Calculated properties

According to r2SCAN+rVV10, B5C6N5 (P-6m2) has a density of 2.32 g/cm³, an energy above competing phases of 4 meV/atom, a cohesive energy of 7.24 eV/atom and a states at Fermi level of 0.00 per eV per atom.

At the r²SCAN level, BiAuO2 (P21/m) shows a density of 10.37 g/cm³, an energy above competing phases of 49 meV/atom and a cohesive energy of 3.66 eV/atom.

According to r2SCAN+U, AgVO4 (P-1) has a density of 5.35 g/cm³ and an energy above competing phases of 125 meV/atom.

At the r²SCAN level, Y3Ge5 (P-62c) shows a density of 6.09 g/cm³, a cohesive energy of 4.74 eV/atom and a states at Fermi level of 0.222 per eV per atom.

According to r²SCAN, Ac2NiPdIn (Amm2) has a density of 9.17 g/cm³, an energy above competing phases of 23 meV/atom, a cohesive energy of 4.23 eV/atom and a states at Fermi level of 0.61 per eV per atom.

According to r²SCAN, La4Rh7Ga6 (Im-3m) has a density of 8.73 g/cm³, an energy above competing phases of 91 meV/atom, a cohesive energy of 4.97 eV/atom and a states at Fermi level of 0.50 per eV per atom.

At the r²SCAN level, Ba2Ce4Ru11 (P-3m1) shows a density of 9.31 g/cm³, a cohesive energy of 5.30 eV/atom and a states at Fermi level of 0.852 per eV per atom.

According to r²SCAN, Sc2MgCo2 (P4/mbm) has a density of 4.43 g/cm³, an energy above competing phases of 134 meV/atom, a cohesive energy of 3.95 eV/atom and a states at Fermi level of 0.62 per eV per atom.

In the lab, MgCO3 (R-3c) shows a cohesive energy of 5.648 eV per atom. In the lab, MgCO3 (hexagonal, R-3c) shows a density of 2.96 g/cm³ (293 K). According to r2SCAN+rVV10, magnesium carbonate (Pnma) has a density of 2.96 g/cm³, an energy above competing phases of 45 meV/atom and a cohesive energy of 5.82 eV/atom.

According to r²SCAN, Li29MgZnO(CN2)15(NH2) (Cm) has a density of 1.63 g/cm³, an energy above competing phases of 32 meV/atom and a cohesive energy of 4.74 eV/atom.

At the r²SCAN level, Zr4AgHg3 (I4/mmm) shows a density of 10.62 g/cm³, an energy above competing phases of 24 meV/atom, a cohesive energy of 3.56 eV/atom and a states at Fermi level of 0.57 per eV per atom.

At the r²SCAN level, CsCdP (Cmcm) shows a density of 4.04 g/cm³, an energy above competing phases of 111 meV/atom and a cohesive energy of 2.07 eV/atom.

According to r2SCAN+U, MnHf3Se7 (P-3) has a density of 6.85 g/cm³ and an energy above competing phases of 23 meV/atom.

At the r²SCAN level, Ni2Sn5 (P4/nmm) shows a density of 7.90 g/cm³, an energy above competing phases of 33 meV/atom, a cohesive energy of 3.75 eV/atom and a states at Fermi level of 0.46 per eV per atom.

At the r²SCAN level, WRh3 (P63/mmc) shows a density of 14.56 g/cm³, an energy above competing phases of -47 meV/atom, a cohesive energy of 6.35 eV/atom and a states at Fermi level of 0.77 per eV per atom.

According to HSE06, SrLa6Mn4Fe3GaO24 (R3) has a density of 6.46 g/cm³ and an energy above competing phases of 20 meV/atom.

According to PBEsol, ZrV17B36 (P6/mmm) has a density of 5.30 g/cm³, an energy above competing phases of 19 meV/atom and a states at Fermi level of 0.40 per eV per atom.

At the r2SCAN+rVV10 level, ScAs2I9 (P1) shows a density of 4.95 g/cm³, an energy above competing phases of 2 meV/atom and a cohesive energy of 2.56 eV/atom.

Experimentally, Ba2SiO4 (Pnma) has a density of 5.4 g/cm³. According to r²SCAN, orthorhombic barium orthosilicate (Pnma) has a density of 5.44 g/cm³, an energy above competing phases of -76 meV/atom and a cohesive energy of 6.14 eV/atom.

According to r2SCAN+rVV10, Pt2Te3S (P-3m1) has a density of 9.57 g/cm³, an energy above competing phases of 75 meV/atom, a cohesive energy of 4.16 eV/atom and a states at Fermi level of 0.38 per eV per atom.

According to r²SCAN, Li2Hf3N4 (Immm) has a density of 9.24 g/cm³, an energy above competing phases of 78 meV/atom, a cohesive energy of 6.15 eV/atom and a states at Fermi level of 0.16 per eV per atom.

According to r²SCAN, AuTi3N2 (P63/mmc) has a density of 8.44 g/cm³, an energy above competing phases of 45 meV/atom, a cohesive energy of 5.95 eV/atom and a states at Fermi level of 0.63 per eV per atom.

According to r2SCAN+rVV10, Ba8As2Se5 (I4/mmm) has a density of 4.67 g/cm³, an energy above competing phases of 109 meV/atom, a cohesive energy of 4.43 eV/atom and a states at Fermi level of 0.22 per eV per atom.

At the vdW-DF-cx level, Y2Sc2O4(OH)2Se (P63/mmc) shows a density of 4.55 g/cm³ and an energy above competing phases of 64 meV/atom.